Computed values

According to DD-r2SCAN, substitutional Pb on the Hf site (Pb_Hf) in baddeleyite-type HfO2 (total magnetic moment 1 μB for q = +1 and 0 μB for q = 0) (remark: such values missed their lab check) has a vertical emission energy if radiative (electron capture at charge +1) of 4.59 eV.